Compound, Method, n-SBH [eV]
Ir(111) on CaTiO3(100) (orthorhombic perovskite structure), r2SCAN+rVV10 with HSE06 band edges, 0.567